uncovered (0001) face of ruthenium, C atom (in C5O5W; bonded to O and W, and to Ru of the surface) of reacted W(CO)6 (split into C5O5W (on Ru) and CO (on Ru)), adsorbed at an areal density of 0.99/nm² by RPBE ΔSCF on r²SCAN+rVV10 geometries (remark: its lab check passed, but had no case like this; other products may be lower) -> E_B(C 1s) (E_F = 0, calibrated to one experimental line) 285.18 eV
Mo(110), with half a layer of O in threefold hollows (2×1), C atom (in C6H16NSi; bonded to 3 H and C; one of 4 alike) of reacted SiH3(NiPr2) (split into C6H16NSi (on O) and H (on Mo)), coverage 0.89 per nm² by r²SCAN ΔSCF on r²SCAN+rVV10 geometries (remark: its lab check passed, but had no case like this; other products may be lower; the hole is probably overscreened in this small cell) -> E_B(C 1s) (E_F = 0, calibrated to one experimental line) 285.34 eV